Computed values

cubic NiIr2Te4 [Fd-3m, #227]
functional: r2SCAN meta-GGA
calculated VBM–CBM gap: 0.0 eV

NaScSn2F8 [P-1]
functional: HSE06 hybrid DFT
calculated VBM–CBM gap: 5.2 eV